Calculated properties

Formula  Symmetry  Method  Calculated band gap [eV]
Rb₃BeF₅  I4/mcm  HSE06 hybrid DFT  8.20
MnAs₂S₄  C2/m  HSE06 hybrid DFT  1.59
InSn₂Sb₃  I4/mmm  HSE06 hybrid DFT  0.00
Mn₄(C₂O₄)(PO₄)₂·2H₂O  P2₁/c  HSE06 hybrid DFT  3.70